Formula; Symmetry; Theory; Result
LiMn5Cl12; C2/m, #12; r²SCAN+U+rVV10; V/N 22.3 Å3/atom
PO2F; P212121, #19; r²SCAN+rVV10; "band gap pressure coefficient 61.5 meV/GPa; theoretical band gap volume deformation potential -1.28 eV; theoretical slope of the minimum direct gap vs. ln(V/V0) -1.52 eV; K 20.8 GPa"